First-principles data

r²SCAN gives lead scandium niobate in P2$_{1}$/c, No. 14 an E_above_hull of 24 meV/atom, a cohesive energy of 5.83 eV per atom, a ρ of 8.07 g/cc and a formation enthalpy with spin-orbit coupling of -2.446 eV per atom.
r²SCAN+rVV10 gives CsH$_{2}$SI in Pmma, No. 51 an E$_{form}$ of -0.79 eV per atom.